formula	space group	system	theory	result
AuGeP	R3m	-	PET-OMAD-S (machine-learned potential)	wavenumber of the lowest-lying optical phonon at the Brillouin zone centre (negative if imaginary) 76.45 cm-1
MgLaPdSi2	I-4m2	-	mBEEF	near-Fermi-level density of states (DOS, window half-width ≈ 0.2 eV) 0.250 states/eV per atom
VWRhNi	Pmmm	-	MACE-MPA-0 (machine-learned potential)	volume 13.5 Å³/atom
CaAg2Ge2	I4/mmm	uniaxially strained by +2% along [110]	hybrid DFT (HSE06)	calculated band gap Eg 0.00 eV